Computed values

transition-state theory on optB88-vdW//r2SCAN+rVV10 predicts that the reaction OH* + aniline → NHPh* + H2O on amorphous SiO2 surface with an OH density of 4.1 nm⁻² (A = 1.45 nm², P = 10 Pa) (remark: r2SCAN+rVV10 missed its lab check on sticking probabilities; one patch of a glass that a learned potential made; the slab has a lower form) has a log10 of the net rate per site in s⁻¹ at 150 °C, ignoring competing reactions of -9.6, a log10 of the net rate per site in s⁻¹ at 250 °C, ignoring competing reactions of -6.9, a log10 of the net rate per site in s⁻¹ at 350 °C, ignoring competing reactions of -6.0 and a log10 of the net rate per site in s⁻¹ at 450 °C, ignoring competing reactions of -5.3.